Calculated properties

AgBaInSn2 in Imm2 | DFT-HSE06 | density of states within about 0.2 eV of the Fermi energy 0.247 states/eV per atom
O3SnZn in Amm2, using the ZnGeO3 cell parameters | DFT-PBEsol | softest optical mode frequency at q = 0 (negative if unstable) -161.0 cm⁻¹
2H-CSi in P63mc, uniaxial strain ∥ [0001]: -1.5% | DFT-PBEsol | E(ε) − E(0) 4.069 meV per atom | uniaxial stress σ (positive in tension) -8.186 GPa
AlGa3Se4F4 in P3m1 | DFT (LDA) | theoretical direct gap Eg,dir 2.571 eV
Mo3NiRu2 in P-6m2 | DFT-PBEsol | softest optical mode frequency at q = 0 (negative if unstable) 68.98 cm⁻¹
Br5LiSn2 in P1 | GW (G0W0 from r²SCAN) | theoretical direct gap Eg,dir 3.186 eV
TiRuPtAl in I-4m2 | PET-OMat-S (machine-learned potential) | highest Γ-point phonon frequency of the simulation cell 369.2 cm⁻¹
HfSe in F-43m | SCAN | theoretical band gap Eg 0.00 eV
As2SiZn in R3m, under 3 GPa | LDA+SOC | density of states within about 0.2 eV of the Fermi energy 0.149 states/eV per atom
NiAs-type AuSn | DFT-r2SCAN | density of states within about 0.2 eV of the Fermi energy 0.311 states/eV per atom | avg. Fermi velocity vF 11.87 10⁵ m/s
TaRuNiZn in F-43m | DFT (LDA) (remark: without LO-TO splitting) | highest phonon wavenumber at q = 0 (without LO–TO splitting) 216 cm⁻¹
AlGa2MgSr in I-4m2 | DFT-PBEsol | density of states within about 0.2 eV of the Fermi energy 0.280 states/eV per atom | G_VRH 41.92 GPa | Young's modulus (Voigt–Reuss–Hill average) 99.68 GPa | elastic stiffness coefficient c11 96.00 GPa | elastic stiffness coefficient c12 34.91 GPa | elastic stiffness coefficient c13 27.81 GPa
Br2Lu2Pb in R-3m | r²SCAN+rVV10 | formation energy per atom -1.44 eV per atom
Cl6KMgSb in P312 | DFT-PBEsol (remark: doubtful) | harmonic average of the effective mass of holes over crystal directions 8.274 m0
As2MgNa2Zn in P-4m2 | DFT-PBEsol | harmonic average of the effective mass of holes over crystal directions 0.091 m0 | G_VRH 19.48 GPa | Young's modulus (Voigt–Reuss–Hill average) 50.94 GPa | elastic stiffness coefficient c11 72.86 GPa | elastic stiffness coefficient c12 36.70 GPa
γ-InSe in R3m, (0001)-plane biaxial strain: -1.2% | r²SCAN+D3(BJ) | unit-cell parameter a 3.975 angstrom | unit-cell parameter c 25.53 angstrom | D_calc 5.526 g/cc | average nearest-neighbor distance 2.633 angstrom | minimum distance from In to its nearest neighbors 2.633 angstrom | maximum distance from In to its first-shell neighbors 2.784 angstrom [observed: unstrained InSe (rhombohedral, R3m): a = 4 Å (X-ray diffraction), density 5.59 g/cm³]
Cl4Na2O2Ru in I4/mmm | MACE-MPA-0 (machine-learned potential) | elastic stiffness coefficient c44 6.27 GPa | Poisson's ratio (Hill) 0.296 | polycrystalline longitudinal elastic wave velocity vl 3.386 km s⁻¹ | transverse sound velocity vt of the polycrystalline aggregate 1.822 km s⁻¹ | θD^el 220.5 K
Rb2TeS2F4 in C2/m | DFT-r2SCAN (remark: doubtful: two programs disagree under PBEsol) | unit-cell parameter a 12.32 angstrom
LiNbO3-type GeO3Zn in R3c, uniaxial strain ∥ [11-20]: +1% | PET-OMAD-S (machine-learned potential) | E(ε) − E(0) 0.906 meV per atom | uniaxial stress σ (positive in tension) 2.993 GPa
AgLaSSe2Sr in Cmcm | DFT-HSE06 | formation energy per atom -1.78 eV per atom
K2NiO2Se2Sr2 in I4/mmm | rev-vdW-DF2+SOC | density of states within about 0.2 eV of the Fermi energy 0.369 states/eV per atom | max. atomic spin moment ms 1.051 μ_B | largest magnitude of the atomic orbital moment μL 0.124 μ_B
N4TaV3 in Cmm2 | SevenNet-l3i5 (machine-learned potential) | softest optical mode frequency at q = 0 (negative if unstable) 129.8 cm⁻¹
CaMgTe2 in P4/mmm | DFT-r2SCAN | volume per atom 29.7 Å^3/atom
AuLiZr in I4mm | DFT-r2SCAN | volume per atom 17.8 Å^3/atom
CsLiMgS2 in C2/m | MACE-MPA-0 (machine-learned potential) | compression modulus 23 GPa
TaW in Pmm2 | DFT-r2SCAN | volume per atom 17.2 Å^3/atom
CdRh5 in P4/mmm | r²SCAN+rVV10 | density of states within about 0.2 eV of the Fermi energy 1.242 states/eV per atom
AsIn3P2 in P3m1 | DFT-r2SCAN | formation energy per atom -0.37 eV per atom
AlB2InP4 in Pmm2 | DFT-HSE06 | theoretical band gap Eg 1.16 eV
Se4V in P4/mcc, using the NbSe4 cell parameters | DFT-r2SCAN | average nearest-neighbor distance 2.608 angstrom | average distance from the V site to its 8 nearest neighbors 2.608 angstrom
Ni3Ga in I4/mmm | DFT-HSE06 | theoretical band gap Eg 0.00 eV [observed: Ni3Ga (Cu3Au type, Pm-3m): band gap 0 eV (a metal, no gap)]
SnGeSi6 in Pmm2, at 1 GPa | DFT-r2SCAN (remark: without LO-TO splitting) | highest phonon wavenumber at q = 0 (without LO–TO splitting) 490 cm⁻¹